DFT results

compound & space group & method & E$_{form}$ [eV atom⁻¹] \\
\hline
CsBa$_3$SnBi & R3m & r²SCAN & -0.8 \\
CaTe2O5 & Pbcn & r2SCAN+rVV10 & -1.8 \\
ZnIn$_2$SnN$_4$ & I$\bar{4}$ & r²SCAN & -0.1 \\
NaBrCl$_4$ & P4/mbm & r²SCAN & -0.7 \\